tetragonal YAg2Zn2 (I4/mmm) | r2SCAN+D3(BJ)-ATM+SOC | density of states within about 0.2 eV of the Fermi energy: 0.494 states/eV per atom
tetragonal Pt5Cu (P4/mmm) | HSE | density of states within about 0.2 eV of the Fermi energy: 1.085 states/eV per atom